Simulation summary

La8Ge5Sb in I-4, neutral La vacancy defect (9-fold site), 28-atom simulation cell / r2SCAN / average outward displacement of the defect's nearest neighbors: -0.003 Å / maximum displacement of a host atom from its unrelaxed position: 0.426 Å
CaScSe2 in R-3m, (11-20) surface, 3.9 Å film / LDA (remark: doubtful: it includes the strain energy of another functional's geometry) / surface energy per unit area: 0.92 J/m²